DFT results

## rubidium sodium rhodium bromide (Rb₂NaRhBr₆), thin (101̄0)-oriented layer, around 13 Å in thickness, indices relative to the ordered structure's axes, outermost Rb exchanged for K
LDA results
VBM depth below vacuum: 5.59 eV

## Nb₃TeI₇ (space group P3m1), isolated sheet, 3-layer
rev-vdW-DF2 results
remark: doubtful
VBM depth below vacuum: 4.25 eV

## InGaSb2 (space group I-42d), (110) surface, 13.4 Å film
WC results
VBM depth below vacuum: 4.42 eV

## KRbSb₂S₄(100) surface (space group C2), 11.4-Å-thick slab
AM05 results
VBM depth below vacuum: 4.44 eV

## Mo₂SeTe₃ (space group P2/m), isolated sheet, 1-layer slab
HSE12 results
remark: doubtful
VBM depth below vacuum: 5.26 eV

## Sr2CdTeO6 (space group C2/m), (010) surface, 8.6 Å film
r²SCAN+D4 results
VBM depth below vacuum: 6.27 eV

## MnGeCl₄ (space group C2/m), isolated sheet, 2-layer
HSE06 results
VBM depth below vacuum: 7.36 eV

## In4GaAsSb4 (space group R3m), (11-20) surface, 4.5 Å film
PBEsol results
VBM depth below vacuum: 4.88 eV

## platinum iron oxide (PtFeO₂) (space group R3̄m), (112̄0) surface, 5.6-Å-thick slab
HSE06 results
VBM depth below vacuum: 5.19 eV

## rhenium chromium oxide (ReCr₂O₆) (space group P4₂/mnm), (101) surface, 8.0-Å-thick slab
r²SCAN+rVV10 results
VBM depth below vacuum: 4.64 eV

## Ga3NPAs (space group Imm2), (010) surface, 7.4 Å film
MS2 results
VBM depth below vacuum: 4.74 eV

## francium rubidium bromide (FrRb₂Br₃) (space group P3̄m1), (101̄0) surface, 8.6-Å-thick slab
PBEsol results
VBM depth below vacuum: 4.94 eV